Computed values

compound, space group, case, measured, method, remark, computed band gap Eg [eV]
AlB2-type yttrium diboride, -, -, "band gap 0 eV (metallic, no gap)", MS-PBEl, -, 0.00
orthorhombic Na₂ZnO₂, Ibam, -, -, evGW0@r2SCAN, -, 3.82
tetragonal Fe₄ZrSi₃, P4/mmm, -, -, HSE06, doubtful, 0.62
ScInS2, P63/mmc, "-4.5% biaxial strain in the (0001) plane, other dimensions held", -, r2SCAN, -, 0.52
trigonal WSTe, P3̄m1, +0.8% (0001) biaxial strain, -, rev-vdW-DF2, -, 0.21
tetragonal LiSr₂NSe, P4/mmm, same cell size and shape as LiSr₂NTe, -, LDA, -, 0.15
LaTaO4, I41/a, -, -, LDA, -, 4.59
tetragonal CsMg₄PAs₂, P4/mmm, -2% (100) biaxial strain, -, DD-PBE0, -, 2.02
rhombohedral Al₇P₄Sb₃, R3m, -, -, HSE06, -, 0.85
tetragonal Al₂Se₅, I4/m, same cell size and shape as In₂Se₅, -, HSE06, -, 2.34
orthorhombic In₂GaSbAs₂, Imm2, -, -, HSE06, -, 0.44
YOCl, R-3m, -, -, DSH, -, 7.57
orthorhombic PtPdGeSi, Pmn2₁, same cell size and shape as PtNiGeSi, -, HSE06, -, 0.00
tetragonal Ti₅Ru, P4/mmm, -, -, HSE03, -, 0.00
tetragonal Ga₃BP₄, P4̄m2, +2.25% (001) biaxial strain, -, GW (G₀W₀@HSE06), -, 1.63
Pt2Mo-type VNi2, Immm, +1.6% biaxial strain in the (010) plane, -, HSE12s, -, 0.00
akimotoite (MgSiO3), R-3, +2.25% shear strain between [11-20] and [0001], "unstrained MgSiO3 (enstatite, Pbca): band gap 8.8 eV (300 K, normal-incidence specular reflectance)", r2SCAN, -, 7.07
SnGe5Si2, Cmm2, "+4.5% biaxial strain in the (001) plane, other dimensions held", -, HISS+SOC, doubtful, 0.27
tetragonal WRu₂Pt, P4/mmm, -, -, PBEsol+DMFT, -, 0.00
hexagonal Zr₃In, P6₃/mmc, -, -, HSE03, -, 0.00
Na4BrCl3, Amm2, -, -, HSE06, -, 5.58
monoclinic Cs₂AcLaTeS₃, Pm, -, -, PBEsol0, -, 3.32
monoclinic HfZr₂SSe₅, Cm, -, -, GW (G₀W₀@HSE06), -, 1.46
LuYPd4Al2, P-6m2, -, -, PBEsol+SOC, -, 0.00